Task: estimate the DFT (PBEsol) result for CaCoNi₂Ga₄ (R-3m, #166).
Answer: incompressibility 91 GPa